First-principles data

We ran PBE+D3(BJ) on Tl2Ga2Se3Te [P3m1] (-2.4% uniaxial strain along [11-20]) and found that its mean strain normal to the load axis is 0.671 %.
When Ni3Mg2P [R-3m, #166] (+1% uniaxial strain along [0001]) is calculated with PBE, the mean strain normal to the load axis is -0.256 %.
When NbWSe2Te2 [P3m1] (+3.6% uniaxial strain along [1-100]) is calculated with rev-vdW-DF2, the mean strain normal to the load axis is -0.736 %.
We ran r2SCAN on ordered W0.875Mo0.125 [P-4m2, #115] (+1.5% uniaxial strain along [110]) and found that its mean strain normal to the load axis is -0.493 %.